First-principles data

WC predicts that ZrTaC₂ in P4/mmm, tetragonal has an electronic DOS in a window of about ±0.4 eV centered on the Fermi energy of 0.256 states/eV per atom. DFT-PBEsol predicts that As at the S position (As_S) (next to 4 Cd and 2 Sn) in Cd₃SnS₄ in Cmmm, orthorhombic (25% As doping) (remark: doubtful: the average over energy may be far from the value at the Fermi level itself, and can even change the other way) has an electronic DOS in a window of about ±0.4 eV centered on the Fermi energy of 0.181 states/eV per atom. DFT-r2SCAN gives LuZrAu4 in C2/m an electronic DOS in a window of about ±0.4 eV centered on the Fermi energy of 0.304 states/eV per atom. DFT-r2SCAN gives TiVZn₆ in P4/mmm, tetragonal an electronic DOS in a window of about ±0.4 eV centered on the Fermi energy of 0.598 states/eV per atom. r²SCAN+rVV10 gives P at the N position (P_N) in ZrN in P6₃/mmc, hexagonal (25% P doping) an electronic DOS in a window of about ±0.4 eV centered on the Fermi energy of 0.395 states/eV per atom. BLYP predicts that Fe₃CoPdNi in Amm2, orthorhombic has an electronic DOS in a window of about ±0.4 eV centered on the Fermi energy of 0.969 states/eV per atom, a spin polarization ratio near the Fermi energy of -35.55 % and a maximum local spin moment of 2.681 Bohr magnetons. DFT-PBE predicts that O at the N position (O_N) (site 3 of 3) in ordered Hf₀.₈Zr₀.₂N in Immm, orthorhombic (10% O doping) has an electronic DOS in a window of about ±0.4 eV centered on the Fermi energy of 0.320 states/eV per atom. DFT (LDA) gives a neutral Ru-on-Mn antisite defect (Ru_Mn) in MnRu₃ in P6₃/mmc, hexagonal (24-atom supercell) an electronic DOS in a window of about ±0.4 eV centered on the Fermi energy of 0.881 states/eV per atom. DFT-r2SCAN predicts that C15 CaPt₂ in Fd3̄m, cubic has an electronic DOS in a window of about ±0.4 eV centered on the Fermi energy of 0.542 states/eV per atom. DFT-r2SCAN gives Sn substituting for Sb (4-fold site) in Ni2AuAlSb2 in R3m (1 in 8) an electronic DOS in a window of about ±0.4 eV centered on the Fermi energy of 0.382 states/eV per atom. DFT-PBEsol predicts that Bi at the Ti position (Bi_Ti) in layered LiTiO₂ in R3̄m, rhombohedral (25% Bi doping) has an electronic DOS in a window of about ±0.4 eV centered on the Fermi energy of 0.479 states/eV per atom. r²SCAN+D3(BJ) predicts that a neutral Si-on-Ga antisite defect (Si_Ga) in ThGaSi in I4̄m2, tetragonal (30-atom supercell) has an electronic DOS in a window of about ±0.4 eV centered on the Fermi energy of 0.604 states/eV per atom.